Simulation summary

single silver adatom at the B-type step edge, with its triangular microfacet, on cobalt (0001); transition-state theory on r2SCAN+rVV10 with RPBE's prefactor (remark: this method missed its lab check on barriers; only a scale, as the barrier is under 3 kT); adatom jump rate per path on the terrace at 25 °C 3.6e+11 s⁻¹; adatom jump rate per path on the terrace at 100 °C 4.3e+11 s⁻¹; adatom jump rate per path on the terrace at 250 °C 5.3e+11 s⁻¹; adatom jump rate per path on the terrace at 400 °C 5.9e+11 s⁻¹
stepped Rh(100) with a close-packed step and a single Rh adatom; transition-state theory on PBEsol (remark: the same calculation in r2SCAN+rVV10 missed its lab check on barriers); adatom jump rate per path on the terrace at 25 °C 3.9e-06 s⁻¹; adatom jump rate per path on the terrace at 100 °C 0.015 s⁻¹; adatom jump rate per path on the terrace at 250 °C 180 s⁻¹; adatom jump rate per path on the terrace at 400 °C 34000 s⁻¹